Relaxed structures from a DFT study of Hf on Si's site next to Hf on Si's site in SiO2 (P3221)

They can include metastable forms and reference structures, such as a clean host or a free molecule. Learned potentials proposed many of the starting structures, and made any amorphous part.

A periodic cell (Hf2O96Si46, charge +1, net moment 1 μB), relaxed in r2SCAN:
144
Lattice="-12.2978 4.2601 0 -2.4596 -12.7802 0 7.3787 4.2601 10.8319" pbc="T T T"
Si -6.056 -1.991 0.023
Si -1.139 -1.887 0.107
Si -8.513 2.311 0.064
O -11.961 -5.867 0.524
O -9.489 -2.015 0.548
O -4.611 -10.273 0.624
O -2.251 -6.099 0.624
O -7.149 -5.956 0.619
O -4.599 -1.738 0.658
O -7.071 2.542 0.755
O -11.999 2.656 0.775
O -12.049 -2.487 1.033
O -2.097 -10.927 1.094
O -4.72 -6.823 1.112
O -9.578 -6.721 1.155
O -7.028 -2.572 1.184
O -2.15 -2.494 1.211
O -9.547 1.816 1.202
O -4.596 1.777 1.178
Si -3.56 -10.788 1.742
Si -11.054 -6.448 1.737
Si -6.162 -6.541 1.767
Si -1.191 -6.534 1.759
Si -8.504 -2.375 1.79
Si -3.619 -2.25 1.834
Si -6.042 1.95 1.854
Si -10.982 2.068 1.889
O -11.687 -7.82 2.288
O -1.499 0.515 2.271
O -6.739 -7.92 2.382
O -1.629 -7.931 2.43
O -6.53 0.505 2.385
O -9.014 -3.726 2.496
O -4.185 -3.612 2.482
O 0.766 -3.593 2.47
O -1.087 -5.391 2.894
O -8.517 -1.168 2.863
O -3.485 -9.718 2.96
O -6.019 -5.463 2.955
O -10.986 -5.392 2.955
O -3.506 -1.105 2.97
O 1.435 -1.145 3.116
O -5.962 2.969 3.134
Si -7.516 -0.087 3.523
Si -2.457 0.01 3.47
Si -7.5 -8.571 3.648
Si -2.575 -8.542 3.595
Si -10.004 -4.311 3.638
Si -5.108 -4.309 3.613
Si -0.176 -4.258 3.601
Si -9.995 4.389 3.592
O -3.249 1.324 3.95
O -3.537 -7.388 4.186
O -8.323 1.131 4.191
O -6.116 -3.249 4.289
O -10.922 -3.14 4.253
O -1.129 -3.143 4.283
O 1.331 1.234 4.251
O -8.462 -7.489 4.353
O -6.649 -0.742 4.717
O -1.574 -0.576 4.69
O -8.908 3.975 4.715
O -1.645 -9.073 4.81
O -9.11 -4.979 4.802
O -4.151 -4.911 4.768
O 0.755 -4.905 4.752
O -3.982 3.675 4.755
Si -3.294 2.296 5.226
Si -3.613 -6.302 5.38
Si 1.28 -6.277 5.411
Si -6.17 -2.105 5.418
Si -1.125 -1.96 5.385
Si 1.371 2.331 5.438
Si -8.543 -6.326 5.477
Hf -8.188 2.433 5.588
O -1.868 2.6 5.922
O -2.166 -6.054 6.043
O -4.695 -1.833 6.016
O 0.339 -1.773 6.03
O 2.856 2.541 6.038
O -7.082 -6.03 6.091
O -9.558 -1.782 6.06
O -4.109 1.468 6.349
O -4.614 -6.832 6.534
O -6.328 2.73 6.454
O 0.289 -6.763 6.59
O -7.141 -2.548 6.634
O -2.155 -2.317 6.585
O 0.469 1.83 6.69
O -7.058 5.952 6.671
O 2.771 -2.4 6.823
Si -6.035 -6.518 7.219
Si -1.171 -6.527 7.227
Si -8.629 -2.379 7.237
Si -3.639 -2.172 7.172
Si -1.029 2.088 7.21
Si 1.239 -2.234 7.291
Si 3.757 1.961 7.252
O -6.92 0.361 7.685
O 3.126 -8.052 7.794
O 3.18 0.541 7.796
O -1.613 0.709 7.839
Hf -5.338 1.475 7.811
O -1.664 -7.906 7.9
O 0.712 -3.638 7.87
O -4.011 -3.524 7.949
O -4.111 4.902 7.919
O -3.702 -0.871 8.198
O -5.881 -5.366 8.341
O -1.141 -5.403 8.389
O 1.19 -1.094 8.44
O -1.104 3.176 8.403
O 3.635 -5.634 8.518
O 3.785 3.002 8.492
O -5.831 3.08 8.811
Si -2.608 0.089 8.929
Si 4.551 -4.404 8.987
Si -0.206 -4.265 9.039
Si -4.99 -4.218 9.035
Si 2.243 -0.01 9.011
Si 2.241 -8.568 9.053
Si -0.147 4.296 9.075
Si -4.95 4.391 9.193
O -3.66 1.305 9.447
O 3.708 -3.205 9.642
O -5.972 -3.084 9.626
O 1.327 -7.381 9.654
O -1.142 -3.102 9.661
O 1.395 1.191 9.658
O -1.056 5.454 9.727
O -5.898 5.534 9.765
O 3.194 -0.677 10.136
O -6.599 -0.57 10.063
O -1.825 -0.608 10.134
O 0.746 -4.875 10.193
O -4.091 -4.827 10.228
O 5.668 3.711 10.249
O 0.751 3.648 10.251
O -3.917 3.818 10.317
Si -6.042 -1.929 10.749
Si 1.3 -6.256 10.821
Si 3.675 -2.067 10.795
Si -1.22 -1.972 10.806
Si -3.596 2.321 10.81

A periodic cell (Hf2O96Si46), relaxed in r2SCAN:
144
Lattice="-12.2978 4.2601 0 -2.4596 -12.7802 0 7.3787 4.2601 10.8319" pbc="T T T"
Si -6.055 -2.015 0.006
Si -8.505 2.302 0.037
Si -1.131 -1.865 0.108
O -11.993 -5.814 0.533
O -4.585 -10.301 0.614
O -2.225 -6.091 0.613
O -9.468 -1.961 0.605
O -4.602 -1.749 0.647
O -7.133 -5.989 0.653
O -7.054 2.495 0.721
O -12.01 2.715 0.798
O -4.686 -6.771 1.132
O -9.595 -6.697 1.139
O -12.018 -2.493 1.063
O -2.087 -11.026 1.172
O -7.011 -2.638 1.154
O -2.147 -2.469 1.211
O -4.569 1.734 1.156
O -9.555 1.86 1.177
Si -1.168 -6.53 1.748
Si -11.069 -6.419 1.714
Si -3.562 -10.793 1.774
Si -6.128 -6.525 1.803
Si -8.476 -2.425 1.787
Si -3.62 -2.244 1.83
Si -6.017 1.931 1.83
Si -10.981 2.097 1.882
O -11.754 -7.792 2.204
O -1.565 0.547 2.342
O -6.65 -7.915 2.437
O -1.636 -7.905 2.449
O -6.493 0.489 2.386
O -9.017 -3.781 2.465
O -4.166 -3.614 2.481
O 0.785 -3.574 2.451
O -1.079 -5.374 2.876
O -8.417 -1.278 2.911
O -3.501 -9.678 2.951
O -10.994 -5.413 2.974
O -6.022 -5.418 2.976
O -3.539 -1.109 2.977
O 1.419 -1.12 3.12
O -5.929 2.997 3.055
Si -7.512 -0.09 3.506
Si -2.516 0.006 3.529
Si -10.072 4.483 3.526
Si -2.598 -8.504 3.606
Si -9.999 -4.326 3.632
Si -5.105 -4.263 3.628
Si -0.158 -4.251 3.574
Si -7.477 -8.584 3.659
O -8.472 1.097 3.984
O -3.344 1.271 4.066
O -3.563 -7.348 4.193
O -10.907 -3.143 4.244
O -1.105 -3.133 4.247
O 1.242 1.331 4.165
O -8.437 -7.474 4.326
O -6.073 -3.149 4.283
O 0.767 -4.905 4.726
O -1.615 -0.601 4.723
O -8.991 4.146 4.661
O -1.679 -9.02 4.838
O -9.096 -4.976 4.797
O -4.165 -4.874 4.794
O -6.664 -0.642 4.775
O -3.99 3.657 4.792
Si -3.295 2.292 5.311
Si -3.631 -6.271 5.399
Si 1.281 -6.276 5.396
Si -6.153 -2.022 5.441
Si -1.143 -1.991 5.39
Hf -8.423 2.447 5.364
Si 1.343 2.362 5.416
Si -8.539 -6.334 5.465
O -1.808 2.588 5.876
O 2.84 2.55 5.999
O -6.641 2.681 6.012
O -7.089 -6.04 6.108
O -2.179 -6.04 6.061
O -9.566 -1.775 6.056
O -4.685 -1.757 6.055
O 0.309 -1.782 6.055
O -2.179 -2.44 6.542
O -4.622 -6.801 6.56
O 0.276 -6.755 6.568
O -7.14 -2.517 6.625
O -4.02 1.581 6.552
O -7.07 5.955 6.644
O 0.485 1.814 6.677
O 2.736 -2.457 6.787
Si -6.054 -6.529 7.247
Si -1.176 -6.53 7.231
Si -8.626 -2.351 7.236
Si -3.632 -2.207 7.19
Si 3.742 1.96 7.212
Si -1.024 2.052 7.196
Si 1.233 -2.262 7.297
Hf -5.714 1.817 7.434
O 3.148 -8.039 7.781
O -6.821 0.272 7.795
O 3.162 0.549 7.765
O -1.596 0.673 7.817
O -1.66 -7.915 7.899
O 0.689 -3.659 7.877
O -4.093 -3.588 7.874
O -4.103 4.878 7.929
O -3.565 -1.028 8.299
O -5.933 -5.393 8.393
O -1.138 -5.426 8.414
O 3.787 3.013 8.448
O -1.093 3.152 8.382
O 3.607 -5.608 8.511
O 1.213 -1.123 8.45
O -5.88 3.143 8.824
Si -2.589 0.083 8.946
Si 2.247 -8.567 9.022
Si 4.555 -4.413 9.039
Si -5.012 -4.234 9.032
Si 2.256 -0.016 8.992
Si -0.209 -4.278 9.06
Si -0.152 4.272 9.065
Si -4.932 4.367 9.226
O -3.568 1.261 9.527
O 1.335 -7.375 9.62
O 3.705 -3.174 9.63
O 1.405 1.19 9.626
O -5.963 -3.094 9.663
O -1.136 -3.117 9.689
O -1.068 5.428 9.714
O -5.838 5.558 9.787
O 3.217 -0.65 10.128
O -1.719 -0.577 10.141
O 0.758 -4.884 10.207
O -4.053 -4.834 10.185
O -6.755 -0.632 10.222
O 0.742 3.629 10.25
O 5.654 3.716 10.236
O -3.894 3.796 10.337
Si 1.324 -6.272 10.809
Si -6.075 -1.961 10.808
Si -1.2 -1.958 10.812
Si 3.698 -2.043 10.79
Si -3.564 2.287 10.81

A periodic cell (Hf2O96Si46, charge -1, net moment 1 μB), relaxed in r2SCAN:
144
Lattice="-12.2978 4.2601 0 -2.4596 -12.7802 0 7.3787 4.2601 10.8319" pbc="T T T"
Si -5.991 -10.498 0.007
Si -8.491 -6.277 0.026
Hf -13.421 -6.061 0.015
Si -11.054 -2.067 0.038
Si -6.09 -1.999 0.002
Si -8.529 2.178 0.082
O -7.022 -5.979 0.628
O -2.201 -5.997 0.596
O -11.964 2.401 0.592
O -7.02 2.365 0.627
O -4.537 -10.229 0.653
O -9.601 -1.808 0.686
O -4.627 -1.829 0.655
O -11.675 -5.605 0.851
O -7.106 -2.506 1.15
O -9.397 -6.828 1.244
O -4.606 -6.748 1.171
O -12.073 -2.547 1.195
O -2.149 -2.524 1.157
O -4.53 1.785 1.183
O -9.5 1.597 1.253
O -2.153 -11.013 1.531
Si -6.063 -6.506 1.817
Si -1.25 -6.539 1.787
Si -8.553 -2.267 1.821
Si -3.61 -2.317 1.816
Si -10.982 1.936 1.796
Si -6.008 1.954 1.799
Si -3.672 -10.766 1.923
Si -10.842 -6.463 1.892
O -6.6 -7.893 2.439
O -1.841 -7.909 2.416
O -11.568 -7.837 2.362
O -1.867 0.632 2.419
O -9.021 -3.652 2.498
O -4.109 -3.698 2.491
O 0.741 -3.677 2.459
O -6.507 0.568 2.456
O 1.358 -1.138 2.896
O -6 3.095 2.942
O -6.013 -5.402 2.998
O -1.155 -5.431 2.968
O -3.584 -1.214 3
O -8.473 -1.114 2.951
O -3.735 -9.646 3.103
O -10.68 -5.572 3.239
Si -10.031 4.305 3.518
Si -7.546 -8.528 3.589
Si -2.713 -8.52 3.643
Si -0.191 -4.307 3.612
Si -7.52 0.02 3.589
Si -2.687 -0.032 3.625
Si -9.857 -4.287 3.725
Si -5.073 -4.271 3.662
O -8.519 -7.399 4.207
O 1.329 1.146 4.23
O -8.429 1.203 4.2
O -3.596 -7.362 4.325
O -10.864 -3.182 4.324
O -5.991 -3.096 4.282
O -1.099 -3.147 4.268
O -3.623 1.076 4.324
O -1.635 -0.607 4.709
O -4.149 3.622 4.749
O -9.087 3.699 4.681
O -1.705 -9.132 4.754
O 0.758 -4.94 4.756
O -6.627 -0.595 4.774
O -4.189 -4.897 4.859
O -8.839 -4.818 4.865
Si -8.522 2.35 5.337
Si -8.496 -6.305 5.4
Si 1.332 -6.282 5.443
Si -1.111 -1.974 5.38
Si -6.057 -1.947 5.424
Si -3.662 2.247 5.437
Si 1.275 2.259 5.393
Si -3.648 -6.269 5.512
O -7.063 2.705 5.94
O -7.002 -6.271 5.977
O 0.359 -1.744 5.997
O -4.575 -1.619 5.98
O -2.165 -6.019 6.099
O -9.507 -1.736 6.059
O -2.208 2.476 6.096
O 2.725 2.502 6.056
O 2.805 -2.424 6.53
O -7.088 6.041 6.549
O 0.315 -6.772 6.601
O -7.04 -2.42 6.619
O -2.099 -2.395 6.574
O -4.689 1.781 6.592
O 0.267 1.75 6.551
O -4.594 -6.823 6.704
Si -3.596 -2.201 7.137
Si -6.179 2.055 7.131
Si -6.126 -6.762 7.243
Si -1.14 -6.516 7.246
Si 1.346 -2.224 7.187
Si -1.173 1.984 7.236
Si 3.757 2.026 7.204
Si -8.514 -2.21 7.264
O -4.157 -3.608 7.622
O -6.901 0.69 7.558
O -9.069 -3.618 7.826
O 0.823 -3.609 7.834
O -4.182 4.574 7.774
O -1.668 -7.891 7.899
O -1.674 0.603 7.897
O 3.254 0.645 7.872
O -1.035 -5.384 8.39
O 3.705 -5.31 8.389
O -3.56 -1.147 8.372
O 1.378 -1.104 8.353
O -6.134 3.017 8.431
O -1.064 3.101 8.396
O 3.832 3.151 8.358
O -6.319 -5.752 8.454
Si -7.686 0.194 8.889
Si 2.35 -8.52 9.014
Si -0.086 -4.243 9.017
Si 2.285 0.05 9.02
Si -5.128 4.137 9.019
Si -0.153 4.26 9.05
Hf -5.336 -4.162 9.069
Si -2.615 -0.033 9.053
O -6.808 -2.959 9.438
O 3.639 -2.925 9.52
O 1.32 1.197 9.616
O -6.031 5.323 9.637
O 1.439 -7.381 9.702
O -1.024 -3.117 9.679
O -3.563 1.098 9.693
O -1.124 5.364 9.694
O -6.604 -0.121 10.014
O 0.859 -4.868 10.17
O -1.676 -0.653 10.21
O -4.207 3.566 10.215
O 5.721 3.572 10.153
O 0.792 3.667 10.225
O 3.166 -0.507 10.258
O -4.16 -4.944 10.429
Si 3.703 -1.933 10.797
Si 6.237 2.192 10.796
